DFT results

Ti3Ru4Zn (R-3m)
functional: PET-MAD-S 1.6 (machine-learned potential)
lowest optical phonon at the zone centre (negative if imaginary): 132.4 cm⁻¹

Sr2HfPbO6 (P21/c)
functional: PBEsol
lowest optical phonon at the zone centre (negative if imaginary): 76.13 cm⁻¹

Cu2HgGeSe2Te2 (Fmm2, #42)
functional: PBEsol
lowest optical phonon at the zone centre (negative if imaginary): 30.87 cm⁻¹

Ba2TmCu3O6 (P4/mmm, #123)
functional: SevenNet-l3i5 (machine-learned potential)
lowest optical phonon at the zone centre (negative if imaginary): 46.25 cm⁻¹

YFeAl4 (Pmma, #51)
functional: PET-OMat-S (machine-learned potential)
lowest optical phonon at the zone centre (negative if imaginary): 95.75 cm⁻¹

Sc3Ir2In3 (P-62m, #189)
functional: PET-OMAD-S (machine-learned potential)
lowest optical phonon at the zone centre (negative if imaginary): 77.28 cm⁻¹

CuZn2Al (I4/mmm)
functional: PET-OMAD-S (machine-learned potential)
lowest optical phonon at the zone centre (negative if imaginary): 128.3 cm⁻¹

SrCuBiS3 (P21/m)
functional: MACE-MPA-0+D3(BJ) (machine-learned potential)
lowest optical phonon at the zone centre (negative if imaginary): 43.06 cm⁻¹